PBEsol predicts that the hafnium cadmium silicide Hf5CdSi4 (space group P1, no. 1) (small pair separation) (remark: doubtful) has an E_int of the pair (< 0 for attraction) of 1.471 eV. AM05 predicts that a neutral Ni antisite on the Yb site (Ni_Yb) in MgCu2-type YbNi2 (supercell size: 24 atoms, chemical potential limit: Yb-rich) (remark: doubtful: it includes the strain energy of another functional's geometry) has a formation energy E_f of 2.63 eV. SevenNet-l3i5 (machine-learned potential) gives a Ga dopant on an As site (Ga_As) in platinum palladium arsenide PtPd5As (space group P4/mmm, no. 123) (substituted fraction x = 1/4) a substitution energy E_sub of -0.28 eV. HISS predicts that the (100) surface of Sc4Bi2O (space group I4/mmm) (6.4 Å film) has a calculated band-gap energy of 0.00 eV. HSE06 predicts that a (110) slab of Nb5W3 intermetallic (space group P4/mmm, no. 123) (thickness t = 4.5 Å) has an E_vac − EF of 4.56 eV. r2SCAN gives the tantalum cobalt phosphide Ta4CoP (space group P4/mcc, no. 124) a unit-cell edge length a of 6.110 angstrom and a lattice parameter c of 4.965 angstrom. HSE06 gives the (110) surface of AlVO4 (space group Cmcm) (4.5 Å film) a calculated minimum direct band gap of 3.627 eV. PBEsol gives a (101) slab of MgNb2Rh3 intermetallic (space group P4/mmm, no. 123) (thickness t = 11.2 Å) a calculated band-gap energy of 0.00 eV. LDA (VWN) gives BaCaRuAlO6 (space group F-43m, no. 216) (remark: not the ground state) a net magnetization of 0.20 μ_B/atom. HSE06 gives Ta2Nb5Rh intermetallic (space group I4/mmm, no. 139) an electronic DOS in a window of about ±0.4 eV centered on the Fermi energy of 0.643 states/eV per atom. HSE06 gives a Cl dopant on an O site (Cl_O) in Ba2CdPoO6 (space group Fm-3m, no. 225) (substituted fraction x = 1/24) (remark: doubtful) a substitution energy E_sub of 1.49 eV. HSE06 predicts that Rb2TiBrI5 (space group I4mm, no. 107) has a calculated max. energy gap near EF of 1.854 eV and a calculated energy gap between occupied and unoccupied states of 1.854 eV.